Simulation summary

the reaction SiH2Cl2* → SiH2Cl* + Cl* on Si-terminated MnP-type RhSi(011) (axes b < a < c) precovered with 8.8 Cl per nm², 1.58 nm² cell
functional: rev-vdW-DF2
Cl–Si distance in the transition state, breaking bond: 2.37 Å
magnitude of the imaginary frequency at the transition state in the rigid-slab approximation: 138 cm⁻¹
net Bader charge of the adsorbate at the transition state: -0.06 e
ZPVE correction to the forward barrier height: -0.03 eV